Q: What does r2SCAN give for BaAu<sub>2</sub>In<sub>2</sub> intermetallic (I4/mmm)?
A: The density of states within about 0.2 eV of the Fermi level is 0.564 states/eV per atom.

Q: What does r2SCAN give for CaZnRuSi2 (I-4m2)?
A: The calculated band gap is 0.00 eV.

Task: estimate the r²SCAN-L result for ScLa (P-3m1).
Answer: density of states within about 0.2 eV of the Fermi level 1.640 states/eV per atom and mean Fermi velocity 1.976 10⁵ m/s

Q: What does HSE06 give for Rh2O3(II)-type In<sub>2</sub>O<sub>3</sub> (-3% biaxial strain in the (010) plane)?
A: The calculated band gap is 2.66 eV.
When unstrained In2O3 (Ia-3) is measured, the band gap is 2.7 eV.

Q: What does LDA give for MoSSe (P2<sub>1</sub>/m) (on the lattice of SnSSe)?
A: The net moment is 0.00 μB per atom.

Q: What does MS2 give for TiPtAuLi intermetallic (I-4m2) (on the lattice of TiPtAuCu)?
A: The calculated band gap is 0.00 eV.

Q: What does HSE06 give for MoRu<sub>3</sub>Al<sub>2</sub> intermetallic (P4/mmm)?
A: The elastic constant C33 is 422.5 GPa, the elastic constant C44 is 126.3 GPa, the Poisson's ratio (Hill average) is 0.299, the longitudinal speed of sound in a polycrystal is 6.580 km/s, the transverse speed of sound in a polycrystal is 3.525 km/s and the elastic Debye temperature is 491.0 K.

Task: estimate the HISS result for Ta2W3Mo4 (P-3m1) (remark: doubtful).
Answer: density of states within about 0.2 eV of the Fermi level 0.271 states/eV per atom

Task: estimate the LAK result for HfPtAg<sub>2</sub> intermetallic (I4/mmm).
Answer: energy of formation -0.32 eV per atom

Q: What does PBEsol give for TaV5Rh2 (P-4m2)?
A: The bulk modulus is 235 GPa.

Task: estimate the PBEsol+SOC result for rock-salt PbSe (Fm-3m) (at 4 GPa).
Answer: calculated smallest direct gap 0.184 eV
In the lab, PbSe (rocksalt, Fm-3m) at ambient pressure shows a smallest direct gap of 0.29 eV (300 K, direct).

Task: estimate the MACE-MPA-0+D3(BJ) (machine-learned potential) result for the barium strontium oxide Ba<sub>2</sub>SrO<sub>3</sub> (Immm).
Answer: volume 19.9 Å³ per atom